Computed values

At the DFT-PBE level, a neutral Ti vacancy in TiN in I4/mmm (under +3% of biaxial strain in the (001) plane, 32-atom cell) shows a mean density of states in a window of roughly ±0.4 eV centred on E_F of 0.449 states/eV per atom. At the RPBE level, a neutral W vacancy (site 2 of 2) in W2MoCrN4 in Cm (24-atom cell) (remark: doubtful) shows a mean density of states in a window of roughly ±0.4 eV centred on E_F of 0.421 states/eV per atom, a spin polarisation in the vicinity of the Fermi level of 8.41 %, a total spin moment per cell of 2.824 Bohr magnetons and a maximum local spin moment of 1.762 Bohr magnetons. At the DFT-PBEsol level, Fe at a substitutional site (Fe(Mo)) in Mo (1 in 32) shows a mean density of states in a window of roughly ±0.4 eV centred on E_F of 0.665 states/eV per atom, a spin polarisation in the vicinity of the Fermi level of 3.82 %, a total spin moment per cell of 2.894 Bohr magnetons and a maximum local spin moment of 2.372 Bohr magnetons. According to rev-vdW-DF2, Sc substituting for Mo (Sc(Mo)) in BaMoO3 in No. 65 (under +2% of biaxial strain in the (110) plane (on the ordered crystal's own axes), 25% Sc) (remark: doubtful) has a mean density of states in a window of roughly ±0.4 eV centred on E_F of 0.291 states/eV per atom. At the DFT-PBEsol level, neutral interstitial B (B(i)) in MoN in No. 194 (32-atom cell) shows a mean density of states in a window of roughly ±0.4 eV centred on E_F of 0.451 states/eV per atom. According to DFT-PBEsol, a neutral C interstitial in B2 MgTl in Pm-3m (32-atom cell) has a mean density of states in a window of roughly ±0.4 eV centred on E_F of 0.393 states/eV per atom. According to DFT-PBE, a neutral vacant O site (Va(O)) in IrO2 in No. 136 (24-atom cell) has a mean density of states in a window of roughly ±0.4 eV centred on E_F of 0.475 states/eV per atom. At the rev-vdW-DF2 level, Bi substituting for Sn (Bi(Sn)) in SnP in No. 164 (1 in 18) shows a mean density of states in a window of roughly ±0.4 eV centred on E_F of 0.246 states/eV per atom. According to r2SCAN+rVV10, Pd3B in No. 62 has a mean density of states in a window of roughly ±0.4 eV centred on E_F of 0.365 states/eV per atom. According to DFT-PBEsol, Mn substituting for Ti in ZrTi2N3 in Immm (25% Mn) has a mean density of states in a window of roughly ±0.4 eV centred on E_F of 0.469 states/eV per atom, a spin polarisation in the vicinity of the Fermi level of 21.26 %, a total spin moment per cell of 4.142 Bohr magnetons and a maximum local spin moment of 3.582 Bohr magnetons. At the DFT-PBEsol level, a neutral N interstitial in MnP-type FeP in Pnma (32-atom cell) shows a mean density of states in a window of roughly ±0.4 eV centred on E_F of 0.457 states/eV per atom, a spin polarisation in the vicinity of the Fermi level of 1.18 %, a total spin moment per cell of 0.242 Bohr magnetons and a maximum local spin moment of 0.463 Bohr magnetons. At the DFT-PBE level, S substituting for N in WC-type NbN in P-6m2 (12.5% S) shows a mean density of states in a window of roughly ±0.4 eV centred on E_F of 0.168 states/eV per atom. According to DFT-PBE, Li3Ag in No. 225 has a mean density of states in a window of roughly ±0.4 eV centred on E_F of 0.372 states/eV per atom, a G_H of 8.07 GPa, a Hill-averaged Young's modulus of 22.32 GPa, an ω_max(Γ) of the simulation cell of 381.4 cm^-1 and a Poisson's ratio (Voigt–Reuss–Hill average) of 0.383. According to DFT-PBEsol, BaGaAu4 in No. 191 has a mean density of states in a window of roughly ±0.4 eV centred on E_F of 0.294 states/eV per atom. According to DFT-PBE, CuZnS4 in P21/c has a mean density of states in a window of roughly ±0.4 eV centred on E_F of 0.347 states/eV per atom. At the LAK level, Hf4ZrN5 in No. 12 shows a mean density of states in a window of roughly ±0.4 eV centred on E_F of 0.296 states/eV per atom.